Calculated properties

PBE0 predicts that AlY₅Si₆O₂₁ (space group C2) has a net spin moment of 0.00 Bohr magnetons per atom. r2SCAN gives the (10-10) surface of MgO (space group P63/mmc) a surface energy per unit area of 1.54 J/m². Measurements on MgO (Fm-3m) find a mean surface energy of 1.04 J/m² (powder, smoke particles, heat of solution). r2SCAN predicts that the (0001) face of trinickel silicide (space group P6₃/mmc) (without spin polarization) has a surface energy per unit area of 2.00 J/m². r2SCAN+U gives MoRb₂CsO₅ (space group I4/mcm) a net spin moment of 0.00 Bohr magnetons per atom. r2SCAN gives ordered PtIn₀.₅Ga₀.₅ (space group P2₁/m) a heat of formation of -0.68 eV/atom. OFR2 gives Al₁₈Zn₇Mo₉MgGe (space group P1) a mass per unit volume of 6.01 g/cc and a total density of states (TDOS) at EF of 0.17 per eV per atom. r2SCAN+rVV10 gives ScLiCs₂Cl₆ (space group Fm-3m) an EST (hole) of 0.72 eV and an ε_STH − ε_VBM of 2.42 eV. HSE06 gives FeSiN₂ (space group Cc) a computed VBM–CBM gap of 2.27 eV. r2SCAN predicts that NaGdTiO4 (space group Pbcm) has a modulus of elasticity in shear of 53 GPa and an elastic modulus of 139 GPa. r2SCAN gives Rb3HoO3 (space group C2/m) a mean atomic volume of 23.7 Å3/atom. r2SCAN predicts that Pt₃W (space group R-3m) has a mass per unit volume of 20.72 g/cc, an energy relative to competing phases of 164 meV/atom, a cohesive energy (E_coh) of 6.37 eV/atom and a total density of states (TDOS) at EF of 0.92 per eV per atom. the study of doping limits (r2SCAN, against HSE06's band edges) gives β-tin(II) tetraborate a p-type doping limit relative to the valence band maximum of 0.71 eV and an n-type doping limit below the CBM of 2.34 eV.